Calculated properties

BEEF-vdW run on As3K2Mo3 (P-6m2), point defect Ta_Mo (site 2 of 2), 1 in 12 finished: density of states within about 0.4 eV of the Fermi energy = 0.494 states/eV per atom
HSE06 run on AcCsTe2 (R-3m), point defect Sb_Te, 7.14% Sb (remark: doubtful: the cells may be in different spin or electronic states, so their differences needn't come from the stated change) finished: calculated largest Eg near the Fermi energy = 1.236 eV, calculated electronic gap between occupied and empty levels = 0.770 eV
HSE06 run on Ag5Au6Cu(001) surface (Immm), 12.1 Å film finished: calculated band gap Eg = 0.0 eV
PBEsol run on Sr3In2P4 (Pnnm), (001) surface, 8.6 Å film finished: surface energy γ = 0.9 J/m2